Calculated properties

Formula	Symmetry	Case	expt.	Theory	Remark	Formation energy [eV/atom]
Zr2GeSiO8	Pmmm, No. 47	-	-	DFT-PBEsol	-	-2.69
VSnS4	-	two-dimensional crystal	-	PET-OMat-S (machine-learned potential)	-	-0.53
K2MnZnF6	P4/mmm, No. 123	-	-	PBE+U	-	-2.93
HfTiSi2O8	I-4	-	-	SevenNet-0 (machine-learned potential)	-	-2.94
W3PtS2Se6	P3m1, No. 156	-	-	r2SCAN+rVV10	doubtful: it includes the strain energy of another functional's geometry	-0.49
MgCd2ZnO4	P3m1, No. 156	-	-	revTPSS	doubtful: it includes the strain energy of another functional's geometry	-1.43
niobium carbide	P6_3mc, No. 186	-	NbC (NaCl type, Fm-3m): formation enthalpy -139.8 kJ/mol	DFT-r2SCAN	-	-0.16
ordered AlP0.25As0.75	I-42m, No. 121	-	-	PET-OMAD-S (machine-learned potential)	-	-0.46
LaYPt4Ge4	P4mm, No. 99	-	-	PET-MAD-S 1.6 (machine-learned potential)	-	-0.98
NbSnS3Se	P3m1, No. 156	-	-	MACE-MPA-0 (machine-learned potential)	doubtful: it includes the strain energy of another functional's geometry	-0.58
Pb2ZrGeO6	Amm2, No. 38	Amm2 ordering, 50% unlike pairs	-	SevenNet-0+D3(BJ) (machine-learned potential)	-	-2.00
MgGa2P2	R-3m, No. 166	-	-	DFT (LDA)	-	-0.40